DFT results

Compound & Space group & System & Method & Remark & Result \\
\hline
ordered Mg₀.₂Zn₀.₈S & R3m & - & PET-OMAD-S+D3(BJ) (machine-learned potential) & - & V/N 19 Å³/atom \\
Cr₂Ni & Fmmm & - & PBEsol & - & formation energy from the elements 0.0 eV/atom \\
AgAlGeS₄ & I4̄ & - & SOGGA & - & formation energy from the elements -0.5 eV/atom \\
ordered Cd₀.₇₅Hg₀.₂₅Te & P4̄3m & - & HSE06 & - & V/N 35 Å³/atom \\
K2AuBr3Cl & Amm2 & - & HSE06 & - & electronic density of states near the Fermi level (within about 0.4 eV) 0.302 states/eV per atom; Hill-averaged shear modulus GH 5.91 GPa; isotropic Young's modulus in the Voigt–Reuss–Hill (VRH) scheme 15.09 GPa; maximum zone-centre vibrational frequency of the computational cell 237.0 cm^-1; νH 0.277; longitudinal wave velocity of the polycrystalline aggregate 2.239 km/s \\
CoAl₂Si & P6₃/mmc & - & PBEsol & - & formation energy from the elements -0.3 eV/atom \\
epsilon-indium monoselenide & - & ε_[0001] = +0.8%, uniaxial & LDA & - & lowest zone-centre optic mode frequency (negative when imaginary) 16.61 cm^-1 \\
Sr₂LaNbO₆ & C2/m & - & r2SCAN & - & harmonic mean of the directional hole effective masses 3.194 m₀ \\
Ba₂AlGa₃Te₈ & P4̄2m & - & HSE06 & - & maximum zone-centre vibrational frequency of the computational cell 327.5 cm^-1; enthalpy of mixing ΔH_mix from the P4/nbm end members BaAl₂Te₄ and BaGa₂Te₄ 0.372 meV/atom \\
Mg₄Zn₃CdIn₄ & P4̄3m & - & PBEsol & - & formation energy from the elements 0.0 eV/atom \\
Ba₂CuO₂F & R3̄m & - & r2SCAN & without LO-TO splitting & highest Γ-point phonon frequency 646 cm^-1 \\
Ag₂RbPS₄ & I4̄2m & - & DD-RSH-CAM & - & calculated minimum direct band gap 3.486 eV \\
VIr₃ & P6₃/mmc & - & TPSS & - & calculated bandgap 0.0 eV \\
InGa₃P₂Sb₂ & Pm & ε_[100] = -4.5%, uniaxial & SevenNet-l3i5 (machine-learned potential) & - & strain-induced change in total energy 12.84 meV/atom; uniaxial stress σ (positive in tension) -3.440 GPa \\
HfAuIn & Cmcm & - & PET-MAD-S 1.6 (machine-learned potential) & - & B0 90 GPa \\
ScTiNi₄Al₂ & P4/mmm & - & r2SCAN & - & unit-cell parameter a 4.182 Å; c-axis length 5.959 Å; calculated density 6.079 g cm⁻³; mean nearest-neighbor separation 2.541 Å \\
NbRu2Pt & P4/mmm & +1.12% shear strain between [100] and [001] & PET-OMat-S (machine-learned potential) & - & strain-induced change in total energy 1.176 meV/atom; shear stress τ 2.212 GPa \\
BaNbSbO₆ & Cm & - & PBEsol & doubtful & harmonic mean of the directional hole effective masses 3.337 m₀ \\
NaLaTe₂ & R3̄m & - & MS0 & - & calculated minimum direct band gap 2.531 eV \\
tetragonal barium peroxide & I4/mmm & under biaxial strain of -1.5% in the (110) plane & PBEsol & - & strain-induced change in total energy 4.489 meV/atom; mean in-plane stress (negative in compression) -2.788 GPa \\
Sc₄Pt₄BiSb₃ & P4̄3m & - & PET-OMAD-S (machine-learned potential) & - & aggregate shear-wave velocity VS 2.301 km/s; elastic-constant Debye temperature TD 276.1 K \\
WRh₅ & P6̄2m & - & PET-OMAD-S (machine-learned potential) & - & B0 304 GPa \\
Ta5W & P-3m1 & at 16 GPa & r2SCAN & - & V/N 17 Å³/atom \\
Ga₃Al₃N₅As & P3m1 & - & PET-MAD-S 1.6 (machine-learned potential) & - & lowest zone-centre optic mode frequency (negative when imaginary) 65.97 cm^-1 \\